Calculated properties

crystal & system & theory & remark & result \\
\hline
substrate-free HfO$_2$ film with a thickness of 5 cation layers, cut parallel to the (111) plane of the polar Pca21 crystal & polar along c, each face carrying 3 H$_2$O per 45 Å² cell, with 1 H⁺ fewer on the positive face and 1 more on the negative face & r2SCAN+rVV10 & not checked against measurements & mean bond length of OH bound to 2 cations (at the polarization's positive face) 2.14 Å; mean Bader charge of OH bound to 2 cations (at the polarization's positive face) -0.69 e; mean bond length of H2O bound to 1 cation (at the polarization's positive face) 2.26 Å; mean Bader charge of H2O bound to 1 cation (at the polarization's positive face) 0.00 e \\
a free-standing (001) film of 2 cation layers cut from polar orthorhombic (Pca21) ZrO2 & polar axis c, with 1 × (OH⁻ added on the positive face and H⁺ added on the negative face) per 27 Å² cell & r2SCAN+rVV10 & not checked against measurements; it may have no barrier to the lower form; only metastable & mean bond length of OH bound to 2 cations (at the polarization's negative face) 2.21 Å; mean Bader charge of OH bound to 2 cations (at the polarization's negative face) -0.68 e \\
isolated TiO$_2$(001) slab of 6 cation layers cleaved from bulk anatase (I41/amd) & 2×2 slab, coverage of 8 H$_2$O per 57 Å² on each face & r2SCAN+rVV10 & not checked against measurements & mean bond length of OH bound to 2 cations (at the surface) 2.05 Å; mean Bader charge of OH bound to 2 cations (at the surface) -0.65 e; mean Bader charge of H2O bound to no cations (at the surface) 0.01 e; mean bond length of H2O bound to 1 cation (at the surface) 2.12 Å; mean Bader charge of H2O bound to 1 cation (at the surface) 0.01 e \\
unsupported 6-cation-layer slab model of the rutile (P42/mnm) SnO$_2$ (101) surface & 1 HCl(ads) per side per cell, cell area 27 Å² & r2SCAN+rVV10 & not checked against measurements & mean bond length of OH bound to 2 cations (at the surface) 2.07 Å; mean Bader charge of OH bound to 2 cations (at the surface) -0.64 e \\
substrate-free Hf$_{0.5}$Zr$_{0.5}$O$_2$ film with a thickness of 6 cation layers, cut parallel to the (100) plane of the polar Pca21 crystal & polar c axis, layer-by-layer Hf/Zr ordering, 1 adsorbed NH$_3$ per face per 26 Å² surface unit cell & r2SCAN+rVV10 & not checked against measurements & mean bond length of OH bound to 2 cations (at the polarization's positive face) 2.15 Å; mean Bader charge of OH bound to 2 cations (at the polarization's positive face) -0.70 e \\
free-standing θ-Al$_2$O$_3$(001) slab (C2/m) with 6 cation layers & hkl for a 11.8 × 2.9 × 5.6 Å cell, 2×1 in-plane cell, +5 H$_2$O per face per 34 Å² & r2SCAN+rVV10 & not checked against measurements & mean bond length of OH bound to 2 cations (at the surface) 1.85 Å; mean Bader charge of OH bound to 2 cations (at the surface) -0.86 e; mean Bader charge of H2O bound to no cations (at the surface) 0.00 e \\